Simulation summary

## unsupported (110) slab of rutile TiO<sub>2</sub> (space group P42/mnm) containing 6 cation layers, 2×1 cell, bare, 2 Dy on Ti sites and 1 O vacancy per 38 Å² cell, dopants in the outermost cation layer
PBEsol on r2SCAN+rVV10 geometries results
remark: not checked against measurements; includes a lasting rearrangement of the host
solution energy (taking up bixbyite Dy2O3 and giving off rutile TiO2): 0.342 eV per Dy
change in E<sub>vac</sub>(dopant side) − E<sub>vac</sub>(far side) due to doping: -0.49 eV

## substrate-free Hf<sub>0.5</sub>Zr<sub>0.5</sub>O<sub>2</sub> film with a thickness of 6 cation layers, cut parallel to the (100) plane of the polar Pca21 crystal, polar c axis, alternate Hf and Zr layers, 1 × 2 in-plane cell, bare surfaces, 2 Dy-for-Hf substitution and 1 O vacancy per 51 Å² cell, dopants in the next-to-outermost cation plane at the face that had the lower vacuum level before doping
PBEsol on r2SCAN+rVV10 geometries results
remark: not checked against measurements; the doped film is only metastable
doping energy per Dy atom, bixbyite Dy<sub>2</sub>O<sub>3</sub> source and m-HfO<sub>2</sub> sink: 0.435 eV per Dy
Δ(ΔE<sub>vac</sub>) on doping (higher minus lower vacuum-level face of the undoped film): 0.34 eV